AgAuIn2Te4 in Fmm2 was studied in r²SCAN, where its average ε∞ equals 7.745 and its mean long-wavelength refractive index equals 2.783.

Within r²SCAN+D3(BJ), orthorhombic ordered BeTe0.5Se0.5 in Cmmm, no. 65 is found to have an average ε∞ of 6.034 and a mean long-wavelength refractive index of 2.456.